{"compound": "cubic GaYF6 (001) surface", "space_group": "Fm-3m, no. 225", "system": "16.2-Å-thick slab", "method": "HISS", "remark": "doubtful: it includes the strain energy of another functional's geometry", "surface energy γ [J/m²]": 0.71}
{"compound": "tetragonal Pd2Co (001) surface", "space_group": "I4/mmm, no. 139", "system": "11.1-Å-thick slab", "method": "r²SCAN", "surface energy γ [J/m²]": 1.43}
{"compound": "orthorhombic TeO2 (tellurium dioxide)", "space_group": "Fdd2, no. 43", "system": "(010) facet, 13.2-Å-thick slab", "method": "PBEsol", "surface energy γ [J/m²]": 0.52}
{"compound": "orthorhombic Mn2LaSiN (100) surface", "space_group": "Cmcm, no. 63", "system": "5.7-Å-thick slab", "method": "PET-OMat-S (machine-learned potential)", "remark": "not the ground state", "surface energy γ [J/m²]": 1.54}
{"compound": "MnNi2Zn", "space_group": "Fm-3m", "system": "(110) surface, 8.0 Å film", "method": "r²SCAN", "surface energy γ [J/m²]": 1.96}
{"compound": "orthorhombic Al2CuPd2Y3Mg (010) surface", "space_group": "Amm2, no. 38", "system": "6.2-Å-thick slab", "method": "HSE06", "remark": "doubtful: it includes the strain energy of another functional's geometry", "surface energy γ [J/m²]": 1.44}
{"compound": "tetragonal NiRh4Ir4 (100) surface", "space_group": "I4/mmm, no. 139", "system": "8.0-Å-thick slab", "method": "LDA", "remark": "doubtful: it includes the strain energy of another functional's geometry", "surface energy γ [J/m²]": 3.80}
{"compound": "tetragonal CdNaK2F6 (100) surface", "space_group": "I4/m, no. 87", "system": "6.0-Å-thick slab", "method": "PET-MAD-S 1.6 (machine-learned potential)", "surface energy γ [J/m²]": 0.45}
{"compound": "MgYNi2Ga2", "space_group": "P-3m1", "system": "(11-20) surface, 6.2 Å film", "method": "PBEsol", "surface energy γ [J/m²]": 1.51}
{"compound": "Bi3SbS6", "space_group": "Cmc21", "system": "(100) surface, 10.9 Å film", "method": "N12", "remark": "doubtful: it includes the strain energy of another functional's geometry", "surface energy γ [J/m²]": 0.00}
{"compound": "tetragonal AlTa2O6 (001) surface", "space_group": "P4_2/mnm, no. 136", "system": "8.9-Å-thick slab", "method": "optB88-vdW", "remark": "doubtful: it includes the strain energy of another functional's geometry", "surface energy γ [J/m²]": 2.34}
{"compound": "tetragonal Cr2V (001) surface", "space_group": "I4/mmm, no. 139", "system": "8.6-Å-thick slab", "method": "r²SCAN", "remark": "doubtful", "surface energy γ [J/m²]": 2.70}
{"compound": "orthorhombic Bi2Ti (100) surface", "space_group": "Fddd, no. 70", "system": "4.3-Å-thick slab", "method": "HSE06", "remark": "doubtful: it includes the strain energy of another functional's geometry", "surface energy γ [J/m²]": 0.77}
{"compound": "orthorhombic Ti2NbHfO8 (100) surface", "space_group": "Cmmm, no. 65", "system": "9.9-Å-thick slab", "method": "HISS", "remark": "doubtful: it includes the strain energy of another functional's geometry", "surface energy γ [J/m²]": 0.93}
{"compound": "tetragonal AlCa2Sr (110) surface", "space_group": "P4/mmm, no. 123", "system": "10.7-Å-thick slab", "method": "PBEsol", "surface energy γ [J/m²]": 0.53}
{"compound": "orthorhombic Zn2MgTe3 (110) surface", "space_group": "C222_1, no. 20", "system": "11.8-Å-thick slab", "method": "HISS", "remark": "doubtful: it includes the strain energy of another functional's geometry", "surface energy γ [J/m²]": 0.48}
{"compound": "tetragonal In2Pd4Ca (100) surface", "space_group": "P4_2/mnm, no. 136", "system": "11.7-Å-thick slab", "method": "PBEsol", "surface energy γ [J/m²]": 1.17}
{"compound": "monoclinic Ga2Ca3Ge4 (010) surface", "space_group": "C2/m, no. 12", "system": "8.2-Å-thick slab", "method": "r2SCAN+SOC", "remark": "doubtful: it includes the strain energy of another functional's geometry", "surface energy γ [J/m²]": 0.90}
{"compound": "orthorhombic Ni3Co4 (100) surface", "space_group": "Immm, no. 71", "system": "6.1-Å-thick slab", "method": "vdW-DF-cx", "remark": "doubtful: it includes the strain energy of another functional's geometry", "surface energy γ [J/m²]": 3.30}
{"compound": "tetragonal AuPtW (100) surface", "space_group": "P4/nmm, no. 129", "system": "5.5-Å-thick slab", "method": "TM", "remark": "doubtful: it includes the strain energy of another functional's geometry", "surface energy γ [J/m²]": 2.35}
{"compound": "hexagonal ZnAuRh2Ba4 (11-20) surface", "space_group": "P-6m2, no. 187", "system": "11.3-Å-thick slab", "method": "LDA", "remark": "doubtful: it includes the strain energy of another functional's geometry", "surface energy γ [J/m²]": 0.83}
{"compound": "rock-salt thorium mononitride (001) surface", "space_group": "Fm-3m, no. 225", "system": "10.2-Å-thick slab", "method": "PBEsol", "surface energy γ [J/m²]": 1.32}
{"compound": "orthorhombic SrLi2AsH (100) surface", "space_group": "Cmcm, no. 63", "system": "8.4-Å-thick slab", "method": "HISS", "remark": "doubtful: it includes the strain energy of another functional's geometry", "surface energy γ [J/m²]": 0.69}
{"compound": "rhombohedral AlGa2Pd4Sc (10-10) surface", "space_group": "R-3m, no. 166", "system": "3.8-Å-thick slab", "method": "rev-vdW-DF2", "remark": "doubtful: it includes the strain energy of another functional's geometry", "surface energy γ [J/m²]": 1.47}
{"compound": "orthorhombic In6Zr5Hf (001) surface", "space_group": "Immm, no. 71", "system": "6.6-Å-thick slab", "method": "r²SCAN", "surface energy γ [J/m²]": 1.35}
{"compound": "blossite (copper pyrovanadate)", "system": "(010) facet, 5.1-Å-thick slab", "method": "MACE-MPA-0 (machine-learned potential)", "remark": "not the ground state", "surface energy γ [J/m²]": 0.17}
{"compound": "Ti4AgZn", "space_group": "P4/mmm", "system": "(110) surface, 4.2 Å film", "method": "BEEF-vdW", "remark": "doubtful: it includes the strain energy of another functional's geometry", "surface energy γ [J/m²]": 1.74}
{"compound": "Sc2BiS", "space_group": "R-3m", "system": "(11-20) surface, 7.6 Å film", "method": "r2SCAN+SOC", "surface energy γ [J/m²]": 0.89}
{"compound": "tetragonal InIr2Ti (110) surface", "space_group": "P4/mmm, no. 123", "system": "10.5-Å-thick slab", "method": "HSE06", "remark": "doubtful: it includes the strain energy of another functional's geometry", "surface energy γ [J/m²]": 2.08}
{"compound": "NiAgCu5", "space_group": "R3m", "system": "(11-20) surface, 5.2 Å film", "method": "r2SCAN+rVV10", "remark": "doubtful: it includes the strain energy of another functional's geometry", "surface energy γ [J/m²]": 1.89}
{"compound": "orthorhombic Al4Ni2HfY (010) surface", "space_group": "Amm2, no. 38", "system": "6.1-Å-thick slab", "method": "PET-OMat-S (machine-learned potential)", "surface energy γ [J/m²]": 1.62}
{"compound": "monoclinic Pd8Fe2Sb (001) surface", "space_group": "C2/m, no. 12", "system": "11.8-Å-thick slab", "method": "PET-OMat-S (machine-learned potential)", "surface energy γ [J/m²]": 1.64}